Formula & Symmetry & System & Method & Average volume per atom [Å^3/atom] \\
\hline
scandium aluminum nitride (ScAlN$_{2}$) & P$\bar{4}$m2 & under 4 GPa pressure & r2SCAN & 12.1 \\